| formula | space group | case | method | remark | result |
|---|---|---|---|---|---|
| Au2Co3Mn2NNi | Fmm2 | (001) biaxial strain, ε = -2.25% | r²SCAN | - | longest distance from Co to its first shell of neighbours 2.031 Å; strain normal to the (001) plane 2.259 % |
| Al2S2Se3 | Cm | constrained to the Ga2Se3S2 lattice | RS-DDH | - | computed smallest direct gap 3.050 eV |
| Ni4Cu2InGa | I4/mmm | on the lattice of Pt4Cu2InGa | r²SCAN | - | reflectance at 589 nm 52.95 %; refractive index at 589 nm 2.609; extinction coefficient at 589 nm 3.026; refractive index at 193 nm 1.057; extinction coefficient at 193 nm 1.994 |
| NbCu2CoAl2 intermetallic | Pmma | +1% uniaxial strain parallel to [010] | r²SCAN | - | longest distance from Cu to its first shell of neighbours 3.026 Å; mean transverse strain -0.433 % |
| calcium lanthanum rhodium oxide (CaLa2RhO6) | R-3 | - | GGA-PBEsol | - | volume 13 Å³/atom |
| HgMgMn2STe3 | Pm | - | MVS | not the ground state | largest spin moment on one atom 4.469 μB |
| ClF3PdTl2 | Amm2 | - | GGA-PBEsol | - | electron effective mass 1.04 m_e |
| Zr2O | P-3m1 | on the lattice of Ti2O | mBEEF | - | density of states within about 0.2 eV of the Fermi level 0.403 states/eV per atom; mean Fermi velocity 4.380 10⁵ m/s |
| Hg2MgSeTe2 | P3m1 | - | WC | doubtful: the gap is so narrow that the bands may be crossed or inverted | computed band gap 0.0 eV |
| RbMg2Zn2Bi3 | R-3m | - | PET-MAD-S 1.6 (machine-learned potential) | - | volume 31 Å³/atom |
| Cu3W13 intermetallic | Amm2 | - | HSE | - | volume 15 Å³/atom |
| cooperite (PtS) | - | (001) biaxial strain, ε = +1.5% | r²SCAN | doubtful | hole mass (harmonic mean over directions) 0.481 m_e |
| lutetium oxide (Lu3O8) | P-62m | constrained to the U3O8 lattice | r²SCAN | - | lowest optical phonon at the zone centre (negative if imaginary) -180.7 cm⁻¹ |
| lead ruthenium tantalum oxide (Pb2RuTaO6) | P4/mmm | (110) biaxial strain, ε = +2% | r²SCAN | - | magnetic moment 0.1 μB/atom |
| Ta2NbC3 | Cmmm | - | PET-OMat-S (machine-learned potential) | - | volume 11 Å³/atom |
| praseodymium nickel silicide (PrNiSi) | P4/nmm | - | r²SCAN | - | magnetic moment 0.8 μB/atom |
| S2Se2Sn5Te | R3m | (10-10) biaxial strain, ε = -0.8% | HSE | doubtful: the cells may differ in a second way, such as a distortion that only some of them made, so their differences needn't come from the stated change | density 5.689 g/cm³; mean distance to the nearest neighbour 2.830 Å; shortest distance from S to its first shell of neighbours 2.752 Å; longest distance from S to its first shell of neighbours 3.203 Å; strain normal to the (10-10) plane 2.276 % |
| S3SeSnV | Pm | - | r²SCAN | doubtful: it includes the strain energy of another functional's geometry | formation energy -0.7 eV/atom |
| Ru4PdGa5 intermetallic | P4/mmm | - | GGA-PBEsol | - | density of states within about 0.2 eV of the Fermi level 0.676 states/eV per atom; shear modulus (Hill average) 87.43 GPa; Young's modulus (Hill average) 230.5 GPa; elastic constant C11 303.6 GPa; elastic constant C12 170.5 GPa; elastic constant C13 159.8 GPa |
| Sc2FeGa4Sn2 intermetallic | I4/mmm | (001) biaxial strain, ε = +1.5% | MACE-MPA-0 (machine-learned potential) | - | volume 20 Å³/atom |
| GeNb2Ni2Si3 | P4mm | - | r²SCAN | - | density of states within about 0.2 eV of the Fermi level 0.527 states/eV per atom |
| Pd4CoNiIn6 intermetallic | I4/mmm | - | r2SCAN+rVV10 | - | magnetic moment 0.1 μB/atom |
| RuCuAl4 | P4/mmm | +1.5% biaxial strain in the (001) plane | GGA-PBEsol | doubtful | energy relative to the unstrained cell 3.464 meV/atom |
| O2Rb5RhTe | P4/mmm | constrained to the Rb5RhSeO2 lattice | GGA-PBEsol | - | shear modulus (Hill average) 11.32 GPa; Young's modulus (Hill average) 29.72 GPa; elastic constant C11 46.35 GPa; elastic constant C12 10.77 GPa; elastic constant C13 16.10 GPa; elastic constant C33 63.46 GPa |